Computed values

PBE+D3(BJ) gives a nanosheet of ScBiSe2Te (2L, parallel, top-layer Te over bottom-layer Se) (remark: doubtful) an electron affinity of 3.93 eV. r²SCAN+rVV10 gives a nanosheet of MoSTe (remark: doubtful) an electron affinity of 4.97 eV. r²SCAN+D4 predicts that a nanosheet of In2SeS (bilayer, 0° twist, Se at the hollow site) (remark: doubtful) has an electron affinity of 4.65 eV. vdW-DF2 predicts that a sheet of InGaSSe (two layers, turned 180°, S over Se) (remark: doubtful) has an electron affinity of 4.36 eV. DFT (LDA) gives a nanosheet of indium gallium sulfide (InGaS2) (bilayer, one layer rotated by 180°, S at the hollow site) (remark: doubtful) an electron affinity of 4.64 eV. HSE06@PBE gives a nanosheet of indium sulfide (InS) (bilayer, 180° twist, S on top of In) an electron affinity of 4.45 eV. r²SCAN+D3(BJ) predicts that a nanosheet of lead mercury telluride (PbHgTe2) (2L, parallel, top-layer Te over bottom-layer Hg) (remark: doubtful) has an electron affinity of 4.74 eV. PBE+D3(BJ) predicts that a sheet of WSeTe (two layers, turned 180°, Te over Se) (remark: doubtful) has an electron affinity of 4.43 eV. DFT (LDA) gives a nanosheet of NiClBr (remark: doubtful) an electron affinity of 5.26 eV. RPBE+D3 gives a sheet of Bi2Te3 (two layers, turned 180°, Te over Te) an electron affinity of 4.17 eV. vdW-DF-cx predicts that a nanosheet of Bi2SeTe2 (2L, parallel, top-layer Te over bottom-layer Se) has an electron affinity of 4.59 eV. DFT-HSE06 gives a nanosheet of tungsten selenide (WSe2) (2L, parallel, top-layer Se over bottom-layer W) (remark: doubtful) an electron affinity of 3.50 eV. revPBE+D3(BJ) predicts that a sheet of BiSbSe2Te (two layers, turned 180°, Se over Te) (remark: doubtful) has an electron affinity of 4.43 eV. DFT (LDA) gives a nanosheet of indium gallium selenide (InGaSe2) (bilayer, 180° twist, Se on top of In) (remark: doubtful) an electron affinity of 5.11 eV. r²SCAN+D3(BJ) predicts that a nanosheet of lead iodide (PbI2) (2L, parallel, top-layer I over bottom-layer Pb) has an electron affinity of 3.71 eV. HSE06@PBE gives a nanosheet of indium gallium telluride (InGaTe2) (bilayer, one layer rotated by 180°, Te directly above Te) (remark: doubtful) an electron affinity of 3.71 eV.